| compound | symmetry | system | method | remark | result |
|---|---|---|---|---|---|
| B6As | R-3m | neutral As-on-B antisite (next to 6 B), 28-atom cell, As-rich | PET-OMat-S+D3(BJ) (machine-learned potential) | - | formation energy 3.24 eV |
| (001)-oriented monoclinic Al4O8Si surface | C2/m, No. 12 | 22.1 Å film | GGA-PBEsol | - | electron affinity 3.98 eV |
| trigonal Ge2SbScTe5 | P3m1, No. 156 | sulfur atom occupying a tellurium lattice site (next to 3 Ge and 3 Sc), 1 in 20 | PBE0 | - | computed largest eigenvalue gap in the neighborhood of the Fermi level 1.208 eV; computed E_gap (HOMO-LUMO) 1.208 eV |
| triclinic ordered Mg0.25Zn0.75Sn0.5Ge0.5N2 | P1, No. 1 | - | PW91 | doubtful: it includes the strain energy of another functional's geometry | formation energy from the elements -0.16 eV per atom |